DFT results

crystal  symmetry  case  theory  remark  result  experiment
4H-carborundum  -  Y replacing C (Y_C), 2a site, CN = 4 (Si), d_avg = 1.89 Å  DD-RSH-CAM  a charge may not be stable; an unsure finite-size correction; this method missed its lab check  (4+/5+) CTL above the VBM 0.14 eV; (4+/5+) CTL below the CBM 3.20 eV  -
monoclinic hafnium(IV) oxide  -  Hf vacancy (V_Hf), N↑ − N↓ equivalent to 1 μB at q = -1 and 0 μB at q = -2, higher-lying local minimum at q = -1  DD-r2SCAN  one charge is never the lowest (negative U)  (2-/1-) CTL above the VBM 2.45 eV; (2-/1-) CTL below the CBM 4.13 eV  -
elemental silicon-I  -  substitutional Sc impurity (Sc_Si), N↑ − N↓ equivalent to 0 μB at q = +1 and 1 μB at q = 0, higher-lying local minimum at q = +1  r²SCAN  one charge would lose its carrier to a band; this method missed its lab check  (0/1+) CTL above the VBM -0.10 eV; (0/1+) CTL below the CBM 0.88 eV  -
monoclinic zirconium(IV) oxide  -  interstitial Pt (Pt_i)  G0W0 from r2SCAN + r2SCAN relaxation energies  a lower state may be missing; spin-orbit coupling matters here, and is left out; less sure for a partly filled d or f shell; the host's gap may be too narrow; not converged with the cell's size; not checked against measurements  (0/2+) CTL above the VBM 3.33 eV  -
single Sn atom adsorbed on free-standing puckered SnS monolayer  -  -  dielectric-dependent range-separated hybrid r2SCAN  such values missed their lab check  (1-/0) CTL above the VBM 2.25 eV; (1-/0) CTL below the CBM 0.83 eV; absolute (0/-1) transition level (vacuum level = 0) -3.42 eV  -
monoclinic hafnium zirconate (HfZrO4)  P21  Au replacing Zr (Au_Zr), alloy with an ordered atomic arrangement  r2SCAN with HSE06 band edges  spin-orbit coupling matters here, and is left out; less sure for a partly filled d or f shell; the host's gap may be too narrow  (3-/2-) CTL above the VBM 3.40 eV; (3-/2-) CTL below the CBM 2.31 eV  -
GeSi3  P-4m2  Pt on Si's site, an ordered alloy, on the 1c site with 4 Si neighbours at a mean 2.36 Å  r2SCAN with HSE06 band edges  spin-orbit coupling matters here, and is left out; less sure for a partly filled d or f shell; this method missed its lab check  (0/1+) CTL above the VBM 0.33 eV; (0/1+) CTL below the CBM 0.59 eV; (1-/0) CTL above the VBM 0.72 eV; (1-/0) CTL below the CBM 0.21 eV  -
quartz (silicon(IV) oxide)  P3221  vanadium replacing Si, spin-polarized, total moment 0 μB at charge state +1 and 1 μB at charge state 0  DD-r2SCAN  -  (0/1+) CTL above the VBM 3.81 eV; (0/1+) CTL below the CBM 6.77 eV  -
2H-molybdenum(IV) selenide  P63/mmc  interstitial Cl (Cl_i)  r2SCAN+rVV10 with HSE06 band edges  a lower state may be missing  (1-/1+) CTL above the VBM 0.32 eV; (1-/1+) CTL below the CBM 1.08 eV  -
zinc-blende InP  F-43m  Be on In's site  HSE06 + a hydrogenic model with r2SCAN's band mass  not checked against measurements  (1-/0) CTL above the VBM 0.04 eV; (1-/0) CTL below the CBM 1.37 eV  InP (F-43m): defect level above the valence band 41 meV (for Be, shallow acceptor), defect level above the valence band 41 meV (for Be, acceptor, cation site, photoluminescence)
C on Cl's site in free-standing monolayer BiOCl  -  -  r2SCAN+rVV10  the same atoms are lower as another defect; one charge is never the lowest in HSE06 (negative U); such values missed their lab check  (1-/0) CTL above the VBM 1.89 eV; (1-/0) CTL below the CBM 1.31 eV; absolute (0/-1) transition level (vacuum level = 0) -5.82 eV  -
cubic yttrium sesquioxide  Ia-3  Ga replacing Y (Ga_Y), 8a site, CN = 6 (O), d_avg = 2.28 Å  HSE  a charge may not be stable; the host's gap may be too narrow  (3+/4+) CTL above the VBM 0.10 eV; (3+/4+) CTL below the CBM 5.55 eV  -
monoclinic indium gallium zinc oxide (InGaZnO4)  P2/m  Se replacing O (Se_O), no cation disorder, O site with first shell of 1 Ga + 3 In at mean distance 2.15 Å, net spin moment 0 μB in charge state +4 and 1 μB in charge state +3  DD-r2SCAN  it has rearranged away from the named sites; one charge is never the lowest (negative U); an unsure charge correction  (3+/4+) CTL above the VBM 2.19 eV; (3+/4+) CTL below the CBM 1.90 eV  -
zinc-blende GeSi  F-43m  Ni on Ge's site  HSE  less sure for a partly filled d or f shell; a charge may not be stable; this method missed its lab check  (2-/1-) CTL above the VBM 0.87 eV; (2-/1-) CTL below the CBM 0.23 eV  -
β-Si3N4  P63/m  Ir on Si's site, net spin 1 μB at charge 0 and 2 μB at charge -1  r²SCAN  the spin is unsure; this method missed its lab check  (1-/0) CTL above the VBM 2.26 eV; (1-/0) CTL below the CBM 2.73 eV  -
S-site Al in free-standing 2H-MoS2 single layer  -  -  HSE  such values missed their lab check  (2-/1-) CTL above the VBM 2.68 eV; (2-/1-) CTL below the CBM -0.46 eV; absolute (-1/-2) transition level (vacuum level = 0) -3.70 eV  -
N_S in a penta-PdS2 single layer without substrate  -  -  rev-vdW-DF2  such values missed their lab check  (0/1+) CTL above the VBM -0.09 eV; (0/1+) CTL below the CBM 1.39 eV; absolute (+1/0) transition level (vacuum level = 0) -5.87 eV; (1-/0) CTL above the VBM 1.41 eV; (1-/0) CTL below the CBM -0.11 eV; absolute (0/-1) transition level (vacuum level = 0) -4.37 eV  -
interstitial Pb atom in amorphous hydrogenated silicon carbonitride, a-SiCN:H, containing 39 at.% H  -  averaged over the lowest-energy site in each cell  HSE06 on r2SCAN geometries  not checked against measurements; the glass is a bond-switching model  (0/2+) CTL above the VBM 1.48 eV  -
BN  F-43m  interstitial H, in its lowest form at each charge  DD-r2SCAN  not checked against measurements  (1-/0) CTL above the VBM 4.45 eV; pressure coefficient of ε(0/-1) − E_V -3 meV/GPa; d[E_C − ε(0/-1)]/dP 7 meV/GPa  -
2H-aluminium nitride  -  Mg-vacancy pair (Mg_Al–V_N), energetically preferred configuration in each charge state  r²SCAN  not checked against measurements  (1+/2+) CTL above the VBM 0.60 eV; pressure coefficient of ε(+2/+1) − E_V -29 meV/GPa; d[E_C − ε(+2/+1)]/dP 71 meV/GPa  -
α-aluminum(III) oxide  -  Rh replacing Al (Rh_Al), spin-polarized, total moment 2 μB at charge state +2 and 1 μB at charge state +1  HSE  -  (1+/2+) CTL above the VBM 0.36 eV; (1+/2+) CTL below the CBM 7.76 eV  -
an adatom of Li on free-standing monolayer 2H-WSe2  -  -  dielectric-dependent range-separated hybrid r2SCAN  depends on the cell's size; such values missed their lab check  (0/1+) CTL above the VBM 1.84 eV; (0/1+) CTL below the CBM 0.74 eV; absolute (+1/0) transition level (vacuum level = 0) -3.93 eV  -
single interstitial Cu atom in a-Si3N4  -  averaged over the lowest-energy site in each cell  r2SCAN+rVV10 on r2SCAN geometries  not checked against measurements; a learned potential made the glass; the guest binds to a flaw of the glass in some cells; inside a band  (1+/2+) CTL above the VBM -0.09 eV  -
cubic aluminum monophosphide  -  interstitial C (C_i)  HSE  a lower state may be missing; this method missed its lab check  (0/1+) CTL above the VBM 0.86 eV; (0/1+) CTL below the CBM 1.43 eV; (1-/0) CTL above the VBM 1.76 eV; (1-/0) CTL below the CBM 0.52 eV  -
S_i within the layer of freestanding monolayer WS2 (2H phase) under a biaxial compressive strain of 2%  -  -  dielectric-dependent range-separated hybrid r2SCAN  the same atoms are lower as another defect; a charge is only barely stable; such values missed their lab check  (1+/2+) CTL above the VBM 0.05 eV; (1+/2+) CTL below the CBM 3.07 eV; absolute (+2/+1) transition level (vacuum level = 0) -6.31 eV  -
monoclinic InAl7N8  Cm  Er replacing Al (Er_Al), ordered compound, not a random alloy, Wyckoff site 2a, 4 × N at d_avg = 1.91 Å  DD-RSH-CAM  4f levels left out  (0/1+) CTL above the VBM 0.49 eV; (0/1+) CTL below the CBM 4.73 eV  -
Nb_W substitutional impurity in unsupported Janus monolayer WSSe with 2H structure  -  -  dielectric-dependent range-separated hybrid r2SCAN  such values missed their lab check  (1-/0) CTL above the VBM 0.89 eV; (1-/0) CTL below the CBM 1.87 eV; absolute (0/-1) transition level (vacuum level = 0) -5.22 eV  -
β-gallium sesquioxide  C2/m  Te replacing O (Te_O), on O bonded to 3 Ga at 1.91 Å on average, magnetization 0 μB per cell at charge +2 and 1 μB per cell at charge +1  HSE  one charge is never the lowest (negative U)  (1+/2+) CTL above the VBM 2.31 eV; (1+/2+) CTL below the CBM 1.90 eV  -
wurtzite gallium mononitride  -  Ga-on-N antisite (Ga_N), energetically preferred configuration in each charge state  HSE  not checked against measurements  (0/1+) CTL above the VBM 2.15 eV; pressure coefficient of ε(+1/0) − E_V 3 meV/GPa; d[E_C − ε(+1/0)]/dP 35 meV/GPa  -
monoclinic ScAl7N8  Cm  interstitial B (B_i), alloy with an ordered atomic arrangement  G0W0 from r2SCAN + r2SCAN relaxation energies  a lower state may be missing; an unsure finite-size correction; the host's gap may be too narrow; not converged with the cell's size; not checked against measurements  (2+/3+) CTL above the VBM 2.82 eV  -
rhombohedral yttrium oxide fluoride  R-3m  W replacing Y (W_Y)  DD-RSH-CAM  spin-orbit coupling matters here, and is left out; less sure for a partly filled d or f shell; an unsure finite-size correction; the carriers may be the host's own; a charge may not be stable; the host's gap may be too wide  (5-/2-) CTL above the VBM 8.09 eV; (5-/2-) CTL below the CBM 0.43 eV  -
single Sn atom adsorbed on free-standing puckered SnSe monolayer  -  -  dielectric-dependent range-separated hybrid r2SCAN  such values missed their lab check  (1-/0) CTL above the VBM 1.60 eV; (1-/0) CTL below the CBM 0.59 eV; absolute (0/-1) transition level (vacuum level = 0) -3.48 eV  -